First-principles data

At the PBEsol level, Ni₂Be₂Si (#156) shows an E_f of -0.42 eV per atom.
At the PBE level, Sc4SiTe2 (I4/mcm) shows an E_f of -0.89 eV per atom.
At the r²SCAN level, ScCrO₄ (#88) shows an E_f of -2.69 eV per atom.
According to r²SCAN+rVV10, RbGaSn₂S₆ (#1) has an E_f of -0.79 eV per atom.